{"formula": "amorphous In-Ga oxide (In:Ga = 2:1)", "case": "O atom (bonded to 2 In and 2 Ga; 2.80 Å from the defect) at an O vacancy holding one H (charge +1; as H on metal; the missing O was bonded to 2 In and 1 Ga; nearest metals Ga at 1.9 Å, In at 2.3 Å, In at 2.6 Å, In at 3.2 Å and In at 3.4 Å)", "xc": "r2SCAN", "remark": "not checked against measurements; a learned potential made the glass; without the cell's charged background, about 0.2 eV higher per unit of positive charge; with the core hole its sign may differ", "initial-state O 1s core-level binding energy shift relative to the O average in the defect-free film [eV]": 0.12, "initial-state contribution to the O 1s binding energy shift, referenced to the same atom with no defect present [eV]": 0.15}
{"formula": "hafnium oxide", "sg": "Pca21", "case": "carbon at the oxygen position, O site type: 3 × Hf at mean 2.10 Å, spin polarization 1 μB at q = +1 and 0 μB at q = 0, metastable minimum used for q = +1", "xc": "DD-r²SCAN", "remark": "such barriers missed their lab check, and real ones can be far lower", "ΔEb for electron capture, q = +1 (classical, from potential energy curves along the configuration coordinate) [eV]": 1.44, "electron capture barrier from Marcus theory (initial charge state +1) [eV]": 1.03, "hole capture barrier from Marcus theory (initial charge state 0) [eV]": 1.16}
{"formula": "pristine Pd(111)", "case": "Cl atom (in Cl2Si; bonded to Si; one of 2 alike) of reacted SiH2Cl2 (split into Cl2Si (on Pd) and 2 × H (on Pd)), coverage = 0.95/nm2", "xc": "RPBE ΔSCF on r²SCAN+rVV10 geometries", "remark": "not checked against measurements; other products may be lower", "Cl 2p3/2 binding energy shift relative to Cl bonded to Si in gas-phase SiH2Cl2 (work function of the adsorbate-free surface added) [eV]": -2.64}
{"formula": "amorphous oxide with a metal composition of In:Ga:Zn = 1:2:1", "case": "O atom (bonded to 2 Ga and 1 Zn; 2.79 Å from the defect) at an O vacancy holding one H (charge -1; as H on metal; the missing O was bonded to 1 In and 2 Ga; nearest metals Ga at 1.7 Å, Ga at 2.1 Å, Ga at 2.5 Å, In at 3.2 Å and In at 3.4 Å)", "xc": "r2SCAN", "remark": "not checked against measurements; a learned potential made the glass; metals trap two of the electrons, and in HSE06 such forms are almost never as stable as charge +1; includes a lasting rearrangement of the glass; without the cell's charged background, about 0.2 eV higher per unit of positive charge; with the core hole its sign may differ", "initial-state O 1s core-level binding energy shift relative to the O average in the defect-free film [eV]": -0.34, "initial-state contribution to the O 1s binding energy shift, referenced to the same atom with no defect present [eV]": 0.00}
{"formula": "amorphous In-Zn mixed oxide with a molar In-to-Zn ratio of 2:1", "case": "O atom (neighbours Zn at 1.92 Å (which has 3 O), In at 2.06 Å (6 O), In at 2.09 Å (4 O); 2.63 Å from the defect) at an O vacancy (charge +2; the missing O was bonded to 3 In; nearest metals In at 2.4 Å, In at 2.5 Å, Zn at 2.8 Å, In at 3.2 Å and In at 3.4 Å), 1 eV broadening, energies calibrated against the measured ZnO peak", "xc": "r²SCAN with half a core hole", "remark": "such values missed their lab check; a learned potential made the glass", "X-ray absorption onset E_onset at the O K edge (0.25 Mb criterion) [eV]": 531.16, "intensity-weighted mean energy of the O K-edge absorption (528–548 eV) [eV]": 538.26, "E_peak (O K-edge XAS, peak 1 of 2) [eV]": 533.4, "O K-edge absorption peak energy (2nd of 2 peaks) [eV]": 541.3}
{"formula": "InGaZnO4 (amorphous, surface OH: 6.9 nm⁻²)", "case": "band of the antisymmetric N-C stretch of CH2 bonded to C and N (mixed with the rock of CH3 bonded to C; one mode per cell) at the reacting site before the step O-SiH2(NEt2)* + H2O → O-SiH2(OH)* + HNEt2 (earlier: SiH2(NEt2)2 binds at O-H and loses NEt2 as HNEt2), supercell cross-section 1.2 nm²", "xc": "PBEsol", "remark": "not checked against measurements; one small patch, and a learned potential made the glass; rough, from few k-points", "absolute IR intensity A per cell (E ∥ surface, both directions summed) [km/mol]": 39}
{"formula": "bare wurtzite ZnO(10-10)", "case": "Mo atom (in ClMoO2; bonded to 2 O and Cl, and to 2 O of the surface) of reacted MoO2Cl2 (split into ClMoO2 (on O and Zn) and Cl (on Zn)), coverage 0.75 per nm²", "xc": "r²SCAN+rVV10", "remark": "other products may be lower", "smallest bond length d(Mo–O) [angstrom]": 1.67, "max. Mo-O bond distance [angstrom]": 1.78, "internuclear distance of the molybdenum-chlorine bond [angstrom]": 2.65, "shortest Mo–O_surf bond distance [angstrom]": 1.88, "longest adsorbate–surface Mo–O bond [angstrom]": 1.94, "perpendicular height above the outermost heavy atom of the adsorbate-free substrate [angstrom]": 1.3}
{"formula": "amorphous In-Zn oxide (In:Zn = 5:1)", "case": "O atom (bonded to 4 In; 2.70 Å from the defect) at interstitial H (charge -1; as H on metal; nearest metals In at 1.8 Å, In at 2.2 Å, In at 2.8 Å, In at 3.0 Å and In at 3.3 Å)", "xc": "LAK on r²SCAN geometries", "remark": "such values missed their lab check; a learned potential made the glass; the structure isn't a minimum in HSE06; usually not the lowest form at this charge", "¹⁷O QCC (C_Q) [MHz]": 1.73}
{"formula": "hexagonal-phase La2O3(0001), bare", "case": "gain peak (mostly the symmetric C-H stretch of CH3 bonded to N) in the infrared difference spectrum (after less before, reacting groups only, field normal to the surface, 20 cm-1 line width) of the step SiMe3(NMe2) → SiMe3* + NMe2*, supercell cross-section 1.2 nm²", "xc": "r²SCAN+rVV10", "remark": "such values missed their lab check in r2SCAN+rVV10; the product may have lower forms", "harmonic vibrational frequency [1/cm]": 2907}
{"formula": "m-zirconia", "case": "defect pair of chlorine at the oxygen position and fluorine at the oxygen position, charge +1, spin 1/2, on the O site with 3 Zr at a mean 2.09 Å and the O site with 3 Zr at a mean 2.09 Å, about C1 symmetry, nucleus: Zr with 7 O at 2.05 to 2.26 Å, 3.23 Å from the atom with the most spin", "xc": "PBEsol on HSE06 geometries", "remark": "not checked against measurements", "quadrupole interaction constant eQV_zz/h for zirconium-91 [MHz]": -31.9}
{"formula": "germanium vacancy (V_Ge) in the vicinity of the Ge(001)-HfO2 interface", "case": "depth 7.5 Å into Ge measured from interface 1, the upper Ge(001) face facing HfO2, site bonded to 4 Ge, Fermi energy at the Ge VBM, μ_Ge referenced to Ge", "xc": "r2SCAN", "remark": "one site in one model; not converged with the cell's size; not checked against measurements", "formation energy for a defect charge of -1 [eV]": 2.80, "formation energy for a defect charge of -2 [eV]": 2.85}
{"formula": "cluster of 2 Mn atoms on the clean β-Mo2N(001) surface", "case": "lowest-energy structure found, unreacted with the surface", "xc": "PBEsol", "remark": "the same calculation in r2SCAN+rVV10 missed its lab check", "per-atom dissociation energy of the supported cluster into isolated adatoms [eV]": 0.04, "energy to remove one atom from the cluster as an isolated adatom [eV]": 0.08, "binding energy per atom relative to free atoms (positive = bound) [eV]": 3.40}
{"formula": "adsorbed NH2 on Si(111):OH with every surface Si site bearing one OH", "case": "adsorbed without dissociation, 0.87/nm²", "xc": "rev-vdW-DF2//r²SCAN+rVV10", "remark": "not checked against measurements; an idealized termination", "adsorption energy E_ads (negative = exothermic) [eV]": -2.00}
{"formula": "Si2N2O", "sg": "Cmc21", "case": "C on N's site next to C on N's site, in its lowest form at each charge", "xc": "HSE06", "remark": "not checked against measurements", "(+2/0) defect level above the top of the valence band [eV]": 0.59, "pressure coefficient of ε(+2/0) − EV [meV/GPa]": 17, "d[EC − ε(+2/0)]/dP [meV/GPa]": 41}
{"formula": "yttrium aluminum garnet (YAG)", "case": "cobalt at the yttrium position", "xc": "r²SCAN with HSE06 band edges", "remark": "less sure for a partly filled d or f shell; the host's gap may be too narrow; this method missed its lab check", "(+1/0) defect level above the top of the valence band [eV]": 0.92, "(+1/0) defect level below the bottom of the conduction band [eV]": 5.33, "(0/−1) defect level above the top of the valence band [eV]": 2.23, "(0/−1) defect level below the bottom of the conduction band [eV]": 4.03, "(−1/−2) defect level above the top of the valence band [eV]": 5.69, "(−1/−2) defect level below the bottom of the conduction band [eV]": 0.56}
{"formula": "gas-phase dissociation Ti(CH2tBu)Cl3⁺ → TiCl3⁺ + CH2tBu", "xc": "ωB97M-V//ωB97X-D3(BJ)", "remark": "not checked against measurements; the ion is at best metastable", "dissociation energy at 0 K [eV]": 2.10}
{"formula": "Ge(100) 2×1 with both atoms of every dimer bearing one H, after 0.8 HCl per nm² have adsorbed", "case": "1.28 nm^2 surface supercell", "xc": "r²SCAN+rVV10", "remark": "a rebuilt layer, which a real surface needn't reach", "mean QTAIM (Bader) atomic charge in the starting surface, surface Ge subsequently bonded to 1 added Cl [e]": 0.31, "mean Bader charge of surface Ge bonded to 1 added Cl, after modification [e]": 0.46, "mean interatomic distance, prior to modification, along the Ge–Ge back bonds that stay intact, for surface Ge binding 1 added Cl [angstrom]": 2.463, "average backbond length to Ge after the modification for surface Ge bound to 1 of the added Cl (intact backbonds only) [angstrom]": 2.471}
{"formula": "bixbyite indium oxide", "case": "defect pair of aluminum at the indium position and molybdenum at the indium position, defect charge +2, S = 1/2, In positions (6 × O, d_avg = 2.18 Å) and (6 × O, d_avg = 2.19 Å), ~C1 point symmetry", "xc": "HSE06", "total spin population on the Al atoms [electrons]": 0.00, "total spin population on the In atoms [electrons]": 0.03, "total spin population on the Mo atoms [electrons]": 0.82, "total spin population on the O atoms [electrons]": 0.15}
{"formula": "amorphous oxide with a metal composition of In:Ga:Zn = 2:1:1", "case": "In atom (bonded to 5 O; 3.07 Å from the defect) at an O vacancy holding one H (charge -1; as H on metal; the missing O was bonded to 1 In, 1 Ga and 1 Zn; nearest metals Ga at 1.5 Å, In at 1.8 Å, Zn at 2.1 Å, In at 3.6 Å and In at 3.6 Å)", "xc": "LAK on r²SCAN geometries", "remark": "such values missed their lab check, which had only other elements; a learned potential made the glass; it may ionize in a larger cell; metals trap two of the electrons, and in HSE06 such forms are almost never as stable as charge +1; the sign means little, as η is near 1", "C_Q(¹¹⁵In) [MHz]": -142}
{"formula": "6-cation-layer CeO2(111) slab (fluorite, Fm-3m) in vacuum", "case": "1×2 cell with bare faces: 1 Hf substituted for Ce, 102 Å² cell, dopant layer = 2nd cation layer from the surface", "xc": "r²SCAN+rVV10", "remark": "this method missed its lab check", "segregation energy from the film's middle (negative if favorable) [eV per Hf]": -0.036}
{"formula": "ordered Hf0.5Zr0.5O2", "sg": "Pc", "case": "carbon at the oxygen position, O site, 2 Hf + 2 Zr neighbours at a mean 2.19 Å, net moment 1 μB at charge +5 and 0 μB at charge +4", "xc": "HSE06", "remark": "it has rearranged away from the named sites; one charge is never the lowest (negative U); an unsure charge correction; a lower structure may be missing; such energies were too low in their lab check", "vertical emission energy for radiative capture of an electron by the defect in charge state +5 [eV]": 2.25, "vertical excitation energy from the defect level to the CBM, initial charge state +4 [eV]": 5.37}
{"formula": "amorphous oxide with a metal composition of In:Ga:Zn = 4:1:1", "case": "O atom (neighbours In at 2.09 Å (which has 6 O), In at 2.13 Å (6 O), In at 2.13 Å (6 O); 2.45 Å from the defect) at an O vacancy holding one H (charge -1; as H on metal; the missing O was bonded to 4 In; nearest metals In at 1.6 Å, In at 2.0 Å, In at 2.3 Å, In at 2.7 Å and In at 3.8 Å)", "xc": "r2SCAN", "remark": "not checked against measurements; a learned potential made the glass; it may ionize in a larger cell; metals trap two of the electrons, and in HSE06 such forms are almost never as stable as charge +1; without the cell's charged background, about 0.2 eV higher per unit of positive charge; with the core hole its sign may differ", "initial-state O 1s core-level binding energy shift relative to the O average in the defect-free film [eV]": -0.71, "initial-state contribution to the O 1s binding energy shift, referenced to the same atom with no defect present [eV]": -0.71}
{"formula": "(101)-oriented alpha-cristobalite SiO2 with a silanol number of 4.9 OH/nm2 (all single silanols)", "case": "reaction O-H* + TiCp(NMe2)3 → O-Ti(C5H5)(NMe2)2* + HNMe2 (first ligand exchange), slab area 1.63 nm² per cell", "xc": "HSE06-D3(BJ)//r²SCAN+rVV10", "calculated thin-slab band gap with surface states for the starting surface [eV]": 7.75, "E_HOMO − E_vac of the slab before the reaction step [eV]": -9.20, "E_LUMO − E_vac of the slab before reaction [eV]": -1.44, "calculated energy gap of the reacted thin slab including surface states once any gaseous product has left [eV]": 4.12, "ε_HOMO of the product slab relative to the vacuum level after removal of any volatile product [eV]": -5.70, "vacuum-referenced LUMO level of the slab after the step and desorption of any gaseous product [eV]": -1.57}
{"formula": "gas-phase reaction AlMeCl2 → AlMeCl + Cl", "xc": "a collision-limit estimate on ωB97M(2)//PBE0-D3(BJ)", "remark": "not checked against measurements", "log₁₀ of the upper-bound high-pressure-limit rate coefficient in s⁻¹ at 200 °C": -38.2, "log₁₀ of the upper-bound high-pressure-limit rate coefficient in s⁻¹ at 300 °C": -28.6, "log₁₀ of the upper-bound high-pressure-limit rate coefficient in s⁻¹ at 400 °C": -21.9}